Computed values

According to transition-state theory on rev-vdW-DF2//r2SCAN+rVV10, the reaction O-[C3H9Si]* + Ta(NMe2)5 → O-Ta(NMe2)4* + [C3H9Si]NMe2 (Ta(NMe2)5 = pentakis(dimethylamido)tantalum) at a full inhibitor layer of (dimethylamino)trimethylsilane (bound by SiMe3(NMe2) + H* → SiC3H9* + C2H7N; 0.7 per nm²) on methylated a-SiO2 slab modeling SiOCH, bearing 2.8 Si-CH3 groups and 1.4 OH groups per nm² (cell footprint 1.45 nm², gas pressure set to 10 Pa) (remark: not checked against measurements; a higher saddle may lie on the way; from a constrained structure, not a true saddle; one patch of a glass that a learned potential made; the slab may have a lower form; with estimated vibrations) has a base-10 logarithm of the unimolecular rate constant from the adsorbed state in s⁻¹ at 250 °C of -11.8.